DFT results

tantalum dihydride (Fm-3m), after r2SCAN structural relaxation by HSE06 + Boltzmann transport with a constant mean free path (remark: the same calculation in r2SCAN missed its lab check) -> ordinary R_H (295 K, B → 0) -1.66 ×10⁻¹⁰ m³/C
A15 triniobium aluminide, after r2SCAN structural relaxation by HSE06 + Boltzmann transport with a constant mean free path (remark: the same calculation in r2SCAN missed its lab check; the lattice has imaginary phonons at 295 K in one or more functionals) -> ordinary R_H (295 K, B → 0) -1.33 ×10⁻¹⁰ m³/C
La2Pd2Pb (P4/mbm), r2SCAN structure by HSE06 + Boltzmann transport with a constant mean free path (remark: the same calculation in r2SCAN missed its lab check; the mean Hall coefficient's sign depends on the scattering that is assumed) -> ordinary low-field Hall coefficient R_H for B ∥ a at 295 K (negative for electrons) 0.601 ×10⁻¹⁰ m³/C, ordinary Hall resistivity per unit field ρ_H/B at 295 K for weak B along c (negative for electron-like conduction) -1.41 ×10⁻¹⁰ m³/C, 295 K ordinary Hall coeff. (low field, avg. over directions, − for electrons, + for holes) -0.068 ×10⁻¹⁰ m³/C
LaCuGe2 (Cmcm), at the r2SCAN equilibrium geometry, lattice constants ordered c < a < b by HSE06 + Boltzmann transport with a constant mean free path (remark: the same calculation in r2SCAN missed its lab check; the mean Hall coefficient's sign depends on the scattering that is assumed; so anisotropic that a polycrystal's value can lie far from the mean) -> ordinary low-field Hall coefficient R_H for B ∥ a at 295 K (negative for electrons) 5.21 ×10⁻¹⁰ m³/C, ordinary low-field Hall coefficient R_H for B ∥ b at 295 K (negative for electrons) 0.145 ×10⁻¹⁰ m³/C, ordinary Hall resistivity per unit field ρ_H/B at 295 K for weak B along c (negative for electron-like conduction) -3.13 ×10⁻¹⁰ m³/C, 295 K ordinary Hall coeff. (low field, avg. over directions, − for electrons, + for holes) 0.741 ×10⁻¹⁰ m³/C
Ba3Ge2N2 (P21/m), r2SCAN-relaxed structure, b < a < c by LAK + Boltzmann transport with a constant relaxation time (remark: the same calculation in r2SCAN missed its lab check on Hall coefficients for a constant mean free path; without dispersion, so weakly bound layers or chains may lie too far apart; a component's sign depends on the scattering that is assumed; so anisotropic that a polycrystal's value can lie far from the mean; numerically unsure, as it hardly conducts in one direction) -> 295 K ordinary Hall coeff. (low field, avg. over directions, − for electrons, + for holes) -11.2 ×10⁻¹⁰ m³/C
B2 ScCu (Pm-3m), after r2SCAN structural relaxation by HSE06 + Boltzmann transport with a constant mean free path (remark: the same calculation in r2SCAN missed its lab check) -> ordinary R_H (295 K, B → 0) 0.311 ×10⁻¹⁰ m³/C
Ca5Au3 (I4/mcm), after r2SCAN structural relaxation by LAK + Boltzmann transport with a constant mean free path (remark: the same calculation in r2SCAN missed its lab check; a component's sign depends on the scattering that is assumed) -> ordinary low-field Hall coefficient R_H for B ∥ a at 295 K (negative for electrons) -8.58 ×10⁻¹⁰ m³/C, ordinary Hall resistivity per unit field ρ_H/B at 295 K for weak B along c (negative for electron-like conduction) 0.716 ×10⁻¹⁰ m³/C, 295 K ordinary Hall coeff. (low field, avg. over directions, − for electrons, + for holes) -5.48 ×10⁻¹⁰ m³/C
Pt3In7 (Im-3m), r2SCAN structure by LAK + Boltzmann transport with a constant relaxation time (remark: the same calculation in r2SCAN missed its lab check on Hall coefficients for a constant mean free path; the mean Hall coefficient's sign depends on the scattering that is assumed) -> ordinary R_H (295 K, B → 0) -0.848 ×10⁻¹⁰ m³/C
La5Ni6In11 (Cmmm), at the r2SCAN equilibrium geometry, lattice constants ordered c < a < b by r2SCAN + Boltzmann transport with a constant mean free path (remark: this method missed its lab check; the bands' parts of the mean Hall coefficient nearly cancel, so unequal scattering could change even its sign; so anisotropic that a polycrystal's value can lie far from the mean) -> ordinary low-field Hall coefficient R_H for B ∥ a at 295 K (negative for electrons) -3.27 ×10⁻¹⁰ m³/C, ordinary low-field Hall coefficient R_H for B ∥ b at 295 K (negative for electrons) 13.3 ×10⁻¹⁰ m³/C, ordinary Hall resistivity per unit field ρ_H/B at 295 K for weak B along c (negative for electron-like conduction) -8.53 ×10⁻¹⁰ m³/C, 295 K ordinary Hall coeff. (low field, avg. over directions, − for electrons, + for holes) 0.510 ×10⁻¹⁰ m³/C
SrZn5 (Pnma), r2SCAN-relaxed structure, b < c < a by LAK + Boltzmann transport with a constant mean free path (remark: the same calculation in r2SCAN missed its lab check; a component's sign depends on the scattering that is assumed) -> ordinary low-field Hall coefficient R_H for B ∥ a at 295 K (negative for electrons) 3.71 ×10⁻¹⁰ m³/C, ordinary low-field Hall coefficient R_H for B ∥ b at 295 K (negative for electrons) 3.82 ×10⁻¹⁰ m³/C, ordinary Hall resistivity per unit field ρ_H/B at 295 K for weak B along c (negative for electron-like conduction) 4.61 ×10⁻¹⁰ m³/C, 295 K ordinary Hall coeff. (low field, avg. over directions, − for electrons, + for holes) 4.04 ×10⁻¹⁰ m³/C
Hf5Ge3 (P63/mcm), after r2SCAN structural relaxation by HSE06 + Boltzmann transport with a constant mean free path (remark: the same calculation in r2SCAN missed its lab check) -> ordinary low-field Hall coefficient R_H for B ∥ a at 295 K (negative for electrons) -1.50 ×10⁻¹⁰ m³/C, ordinary Hall resistivity per unit field ρ_H/B at 295 K for weak B along c (negative for electron-like conduction) 12.6 ×10⁻¹⁰ m³/C, 295 K ordinary Hall coeff. (low field, avg. over directions, − for electrons, + for holes) 3.21 ×10⁻¹⁰ m³/C
Fe3C-type Pt3Si, at the r2SCAN equilibrium geometry, lattice constants ordered c < a < b by HSE06 + Boltzmann transport with a constant relaxation time (remark: the same calculation in r2SCAN missed its lab check on Hall coefficients for a constant mean free path; a component's sign depends on the scattering that is assumed) -> ordinary low-field Hall coefficient R_H for B ∥ a at 295 K (negative for electrons) 10.8 ×10⁻¹⁰ m³/C, ordinary low-field Hall coefficient R_H for B ∥ b at 295 K (negative for electrons) -2.54 ×10⁻¹⁰ m³/C, ordinary Hall resistivity per unit field ρ_H/B at 295 K for weak B along c (negative for electron-like conduction) 11.9 ×10⁻¹⁰ m³/C, 295 K ordinary Hall coeff. (low field, avg. over directions, − for electrons, + for holes) 6.74 ×10⁻¹⁰ m³/C